CoCu2 (Fm-3m, cubic), (1 1 1) surface, 9.4 Å film by PBEsol → DOS near EF (about ±0.2 eV) 1.617 states/eV per atom, spin polarisation near the Fermi level -74.21 %, maximum local spin moment 1.574 Bohr magnetons